DFT results

Calculations on CH3OH(a) → CH3O(a) + H(a) on Ru(0001) precovered with 1.3 1,5-COD/nm² (1.59 nm² cell, cod: 1,5-cyclooctadiene) with r2SCAN+rVV10//rev-vdW-DF2 (remark: the same calculation in rev-vdW-DF2 missed its lab check on clean surfaces' barriers; the clean surface's cell may differ in width) yield a difference in gas-referenced transition-state energy between the covered and clean surfaces (covered − clean) of -0.01 eV. With r2SCAN+rVV10//rev-vdW-DF2, we obtain for N2O* dissociation to NO* + N* on (CH3)3CN/Mo(110) with 2.9 (CH3)3CN species/nm² (lateral cell area: 1.75 nm²) (remark: the same calculation in rev-vdW-DF2 missed its lab check on clean surfaces' barriers; the clean surface's cell may differ in width; the clean surface's value is doubtful) a difference in gas-referenced transition-state energy between the covered and clean surfaces (covered − clean) of 0.03 eV.